Formula, Symmetry, Case, Method, Remark, Result
TiN, Fm-3m, "O trapped at a vacancy of N, O next to 6 Ti", r²SCAN, "rough, from a coarse k-mesh", relaxation volume ΔV_rel 1.3 Å³
gas-phase reaction NbF4(OEt) → NbF4 + OEt, -, -, a collision-limit estimate on ωB97M(2)//PBE0-D3(BJ), not checked against measurements, "maximum possible log10 k∞ at 200 °C, k∞ in s⁻¹ -23.7; maximum possible log10 k∞ at 300 °C, k∞ in s⁻¹ -16.1; maximum possible log10 k∞ at 400 °C, k∞ in s⁻¹ -10.8"
hydroxylated α-Al₂O₃(0001) surface with 15.3 bridging OH groups per nm², -, "F atom (in F4P; bonded to P; F-P 1.55 Å; one of 2 alike) of reacted PF5 (split into F4HOP (with OH from the slab, with no bond to the surface) and F (on Al)), adsorption density 0.73 nm⁻²", PBEsol ΔSCF on r²SCAN+rVV10 geometries, not checked against measurements; other products may be lower, ΔBE(F 1s) relative to the site-averaged value for F bonded to P in gas-phase PF₅ -2.18 eV
"F⁻ formation from gaseous AlF₂(NH₂) by electron-induced ion-pair dissociation, leaving AlF(NH₂)⁺", -, -, CCSD(T)//ωB97X-D3(BJ), not checked against measurements, "E_th (thermochemical, 0 K) 11.07 eV"
gas-phase reaction TaF4(OSiMe3) → TaF4 + OSiMe3, -, -, PBE0-D3(BJ), not checked against measurements, bond strength as the dissociation enthalpy at T = 298 K 508.7 kJ mol⁻¹; reaction entropy at a temperature of 298 K and a pressure of 1 bar 170 J/(mol K)
"thermal ALD of Ru on Ru(0001) from Ru(PF3)5, then O3, then H2", -, "doses: 10 Pa for 2 s then 100 Pa for 10 s then 100 Pa for 10 s, with 5 s purges", a mean-field microkinetic model on rev-vdW-DF2 (worse than guessing on published processes), "this model missed its lab check; no growth of Ru, with solid RuO2 favoured; that may be false, as this functional puts deposition too far uphill", net Ru GPC at 100 °C 0.00 atoms/nm²
gas-phase reaction Si(NEtMe)4 + H2O → Si(NEtMe)3(OH) + HNEtMe, -, -, PBE0-D3(BJ), not checked against measurements, enthalpy change of the reaction at 298 K -36.3 kJ mol⁻¹; reaction entropy at a temperature of 298 K and a pressure of 1 bar 56 J/(mol K)
the gas-phase reaction GaCl(OiPr)2 → GaCl(OiPr) + OiPr, -, -, ωB97M(2)//PBE0-D3(BJ), not checked against measurements, bond strength as the dissociation enthalpy at T = 298 K 378.9 kJ mol⁻¹